| crystal | case | method | length of the shortest adsorbate-to-surface Mo-Ni bond [Å] |
|---|---|---|---|
| MoO<sub>2</sub>Cl<sub>2</sub> adsorbate on a clean NiAl(110) substrate | adsorbed without dissociation, 1.08/nm² | vdW-DF2 | 2.32 |